DFT results

Calculations on the 6-cation-layer unsupported (001) slab of anatase TiO2 (space group I41/amd) (2×2 supercell, 3 NH3 adsorbed on each surface per 57 Å² cell) with r²SCAN+rVV10 (remark: not checked against measurements; sensitive to the arrangement of H) yield an interlayer relaxation between cation layers 2 and 3 relative to the bulk (numbered from the surface with the higher vacuum level) of 0.0 %, an interlayer relaxation between cation layers 3 and 4 relative to the bulk (numbered from the surface with the higher vacuum level) of 0.0 %, an interlayer relaxation between cation layers 4 and 5 relative to the bulk (numbered from the surface with the higher vacuum level) of 0.0 % and an interlayer relaxation between cation layers 5 and 6 relative to the bulk (numbered from the surface with the higher vacuum level) of -0.8 %.